Computed values

formula, symmetry, functional, remark, calculated E_g [eV]
Zn16Ti7GeO32, C2, r²SCANh, -, 3.80
Ti₃Pd₄, #139, DFT (r2SCAN), -, 0.00
Pt₇Ge(SO₄)₈, #2, HSEsol, -, 3.16
Lu6In5GaO18, Cm, r²SCANh, -, 3.29
antimony oxysulfide (Sb₂OS₂), #2, HSE06+D3, -, 1.78
CaMg₄Zn₂, #139, DFT (r2SCAN), -, 0.00
RbKTeO₃, #147, hybrid DFT (HSE06), -, 4.75
Te₂SeO₇, #31, hybrid DFT (HSE06), -, 4.49
2H-LiNbS₂, -, r²SCANh, -, 1.23
GeSiS₃, #14, hybrid DFT (HSE06), -, 2.89
NiZr(BO3)2, R-3, r²SCAN+U, -, 3.99
HgSnS3, C2221, hybrid DFT (HSE06), -, 2.06
GeSi₂Se₆, #72, hybrid DFT (HSE06), -, 2.27
Ca3Al2O6, R-3, hybrid DFT (HSE06), -, 5.23
Cs₂LiTbCl₆, #225, hybrid DFT (HSE06), 4f levels left out, 6.37
pyrochlore lutetium stannate, -, hybrid DFT (HSE06), -, 4.46
Ba₂ZnP₂, #72, DD-r²SCANH with spin-orbit coupling, -, 1.40
V₄InGaC₂, #187, DFT (r2SCAN), -, 0.00
Ag₁₁CrV₁₂F₇₂, #12, hybrid DFT (HSE06), -, 0.10
GeSi7, P-43m, DD-RSH-CAM with spin-orbit coupling, -, 0.91
Sr₈Ca₁₅CrSb₁₆, #8, HSEsol, -, 0.67
Rh₇MoSe₃₆Cl₂₄, #1, hybrid DFT (HSE06), -, 2.08
BeCdSi₂As₄, #82, DFT (r2SCAN), -, 1.44
SrSn₃Se₄, #6, DD-r²SCANH with spin-orbit coupling, -, 0.99
Sr₈Bi₅Cl, #82, G0W0 with spin-orbit coupling, -, 0.78
Ag2GaBSe4, I-4, hybrid DFT (HSE06), -, 1.99
Sr₂BeSi₂O₇, #113, hybrid DFT (HSE06), -, 6.80
Nb₂SbO₆F, #74, hybrid DFT (HSE06), -, 3.06
Li₅Ga₄, #164, DFT (r2SCAN), -, 0.00
ErAlF₆, #225, r²SCAN+rVV10, 4f levels left out, 8.01
K₂Cu₂SnTe₄, #42, hybrid DFT (HSE06), -, 0.85
dicesium disulfide (Cs₂S₂), #71, hybrid DFT (HSE06), -, 2.70